Formula, Space group, Case, Functional, Remark, Result
CaCrO2, P4/mmm, -, r2SCAN-L, not the ground state, energy of formation -2.39 eV per atom
C2Cl4N3P, "Cmcm, orthorhombic", at 6 GPa, DD-PBE0, -, calculated smallest direct gap 5.506 eV
MoNi7, "Fm-3m, cubic", -3% (001) biaxial strain, r2SCAN, -, volume 10.8 Å³ per atom
IrNi2PtW2, "P4mm, tetragonal", lattice parameters set to W2CoPtNi2 values, PBEsol, -, elastic constant C44 197.2 GPa; Poisson's ratio (Hill average) 0.327; longitudinal speed of sound in a polycrystal 5.465 km/s; transverse speed of sound in a polycrystal 2.769 km/s; elastic Debye temperature 394.3 K
Cd4ZnSeTe4, Cm, -, r2SCAN, without LO-TO splitting, top optical phonon 197 cm⁻¹
ordered Mg0.5Zn0.5Se, "P3m1, trigonal", -, HSE06@PBE, -, calculated smallest direct gap 2.642 eV
Ir3La2MnP4, "P-4m2, tetragonal", -, PBEsol+DMFT, -, largest lasting moment of a d shell in the paramagnet 1.204 μB; largest instantaneous moment of a d shell 2.266 μB; mass enhancement of the quasiparticles 1.535
La4Ni8CuAgSb6, I-42m, -, SevenNet-0 (machine-learned potential), without LO-TO splitting, top optical phonon 235 cm⁻¹